Simulation summary

According to r²SCAN, a neutral Ge vacancy (site 2 of 7) in Sn5Si2Ge7 (R3m) (42-atom cell) (remark: doubtful: a label or description may not fit the structure that was computed) has a density of states within about 0.4 eV of the Fermi energy of 0.186 states/eV per atom. At the HISS level, a neutral Ca vacancy in Ca2Ag3AlSn4 (P-4m2) (30-atom cell) shows a density of states within about 0.4 eV of the Fermi energy of 0.222 states/eV per atom. At the r²SCAN level, WMoGe2Si2 (Amm2) shows a density of states within about 0.4 eV of the Fermi energy of 0.145 states/eV per atom. According to MS-B86bl, ScPdAg (Cmcm) has a density of states within about 0.4 eV of the Fermi energy of 0.454 states/eV per atom. According to GGA-PBEsol, a neutral vanadium-on-Fe antisite in VFePt2 (P4/mmm) (32-atom cell) (remark: doubtful) has a density of states within about 0.4 eV of the Fermi energy of 0.872 states/eV per atom, a near-E_F spin polarization of -46.99 %, a cell spin magnetic moment of 8.889 μB and a largest on-site spin moment of 2.510 μB. At the HSE12s level, 1T-niobium ditelluride shows a density of states within about 0.4 eV of the Fermi energy of 0.493 states/eV per atom. According to HSE12, PdPtPTe3 (C2/m) has a density of states within about 0.4 eV of the Fermi energy of 0.252 states/eV per atom. According to HSE, Hf3W2Ti3Si8 (Pm) has a density of states within about 0.4 eV of the Fermi energy of 0.383 states/eV per atom. According to r²SCAN, the Zr(Ga)[0] defect in Zr4GaC2 (Cmcm) (42-atom cell) has a density of states within about 0.4 eV of the Fermi energy of 0.463 states/eV per atom. At the r²SCAN+SOC level, the V(Ga)[0] defect in BaAu2AgGa (I-4m2) (25-atom cell) shows a density of states within about 0.4 eV of the Fermi energy of 0.408 states/eV per atom. According to r²SCAN+SOC, the V(Y)[0] defect in YZrZn4 (F-43m) (24-atom cell) has a density of states within about 0.4 eV of the Fermi energy of 0.744 states/eV per atom. According to r²SCAN, a neutral Te interstitial in Pt2AgTe3 (P-3m1) (36-atom cell) (remark: doubtful: a label or description may not fit the structure that was computed) has a density of states within about 0.4 eV of the Fermi energy of 0.256 states/eV per atom. According to r²SCAN+SOC, LaIr4Ge6 (I-42m) has a density of states within about 0.4 eV of the Fermi energy of 0.296 states/eV per atom. At the r²SCAN+SOC level, Pt7Ag5 (Pmm2) shows a density of states within about 0.4 eV of the Fermi energy of 0.680 states/eV per atom. At the r²SCAN level, the Pb(Mo) defect (next to 9 Mo, 2 Ta and 3 Ti) in Ti3TaMo8 (Immm) (1 in 24) shows a density of states within about 0.4 eV of the Fermi energy of 0.718 states/eV per atom. At the GGA-PBEsol level, Hf3C2Si (P63/mmc) shows a density of states within about 0.4 eV of the Fermi energy of 0.259 states/eV per atom, a VRH shear modulus G of 140.1 GPa, a VRH Young's modulus of 337.7 GPa, a stiffness matrix element C11 of 364.7 GPa, a stiffness matrix element C12 of 92.65 GPa and a stiffness matrix element C13 of 114.5 GPa. At the r²SCAN+SOC level, BaPdZnAl (R3m) shows a density of states within about 0.4 eV of the Fermi energy of 0.661 states/eV per atom. At the r²SCAN level, the V(As)[0] defect (5-fold site) in La2Pd4As3Te (P-4m2) (30-atom cell) shows a density of states within about 0.4 eV of the Fermi energy of 0.473 states/eV per atom. According to LDA, Sr3V2O5H2 (Immm) (remark: not the ground state) has a density of states within about 0.4 eV of the Fermi energy of 0.416 states/eV per atom, a near-E_F spin polarization of 54.02 % and a largest on-site spin moment of 1.493 μB. According to HISS+SOC, the C(Si)[0] defect (site 2 of 3) in NbWSi3C5 (P3m1) (40-atom cell) has a density of states within about 0.4 eV of the Fermi energy of 0.218 states/eV per atom. According to r²SCAN+D3(BJ), Hf2TiSe3Te3 (P3m1) (remark: doubtful) has a density of states within about 0.4 eV of the Fermi energy of 0.241 states/eV per atom. At the HISS level, As substituting for Ru in Ru2Al3 (I4/mmm) (10% As) shows a density of states within about 0.4 eV of the Fermi energy of 0.236 states/eV per atom. According to HISS, Ca2MgPt7P3 (I-4m2) has a density of states within about 0.4 eV of the Fermi energy of 0.222 states/eV per atom. According to LDA, CdPbS2 (P4/mmm) has a density of states within about 0.4 eV of the Fermi energy of 0.162 states/eV per atom. At the HSE03 level, Ag3SiTe4 (I-42m) shows a density of states within about 0.4 eV of the Fermi energy of 0.483 states/eV per atom. According to HISS, the Hg(Al) defect (site 1 of 3) in Y2Au3Al4Sn (C222) (1 in 12) has a density of states within about 0.4 eV of the Fermi energy of 0.278 states/eV per atom. According to vdW-DF3-opt1, Zr2Nb2WC5 (Cm) has a density of states within about 0.4 eV of the Fermi energy of 0.314 states/eV per atom. According to r²SCAN+SOC, the N(O) defect in Lu5Sn3O (Fmmm) (1 in 4) has a density of states within about 0.4 eV of the Fermi energy of 0.516 states/eV per atom. At the HSEsol level, the V(Ge)[0] defect in SnGeSi (P-3m1) (24-atom cell) shows a density of states within about 0.4 eV of the Fermi energy of 0.247 states/eV per atom. At the HSE level, Hf substituting for Zr in Zr2ZnGa3 (R-3m) (1 in 8) shows a density of states within about 0.4 eV of the Fermi energy of 0.375 states/eV per atom. At the GGA-PBEsol level, a neutral Cr vacancy (14-fold site) in Cr5Ir (P4/mmm) (24-atom cell) shows a density of states within about 0.4 eV of the Fermi energy of 1.133 states/eV per atom and a near-E_F spin polarization of 3.18 %. At the MS-B86bl level, vanadium replacing In in beta-W-type Nb3In (25% V) shows a density of states within about 0.4 eV of the Fermi energy of 1.051 states/eV per atom.